First-principles data

compound & space group & case & method & remark & result \\
\hline
HfO$_{2}$ & Pca2$_{1}$ & Y substituting for Hf, charge +1, spin 1, about C1 symmetry, nucleus: O with 2 Hf at 2.11 to 2.14 Å, 1 O at 2.32 Å and 1 Y at 2.37 Å, 4.39 Å from the atom with the most spin & DD-PBE0 on HSE06 geometries & a lower, rearranged state exists; the defect's images may have set the spin's place; the electron may be partly the host's own & ¹⁷O isotropic hyperfine coupling constant -24.6 MHz; uniaxial hyperfine constant b of the oxygen-17 nucleus (A∥ = a + 2b) -44.2 MHz; C$_{Q}$(¹⁷O) -9.34 MHz; spin density integrated over the atom's Voronoi cell 0.563 electrons \\
θ-Al$_{2}$O$_{3}$ & - & pair made of a vacancy on the O sublattice and a H interstitial defect, charge 0, spin 1/2, on the O site with 3 Al at a mean 1.79 Å, about Cs symmetry, nucleus: O with 4 Al at 1.80 to 2.01 Å, 3.43 Å from the atom with the most spin, mean of 2 alike & HSE06 hybrid DFT & this charge is never the stable one & ¹⁷O isotropic hyperfine coupling constant -12.7 MHz; uniaxial hyperfine constant b of the oxygen-17 nucleus (A∥ = a + 2b) -2.02 MHz; C$_{Q}$(¹⁷O) -1.15 MHz; asymmetry parameter of the electric-field-gradient (EFG) tensor 0.33; spin density integrated over the atom's Voronoi cell 0.013 electrons; s contribution to the site's PAW-sphere spin magnetisation 0.001 electrons \\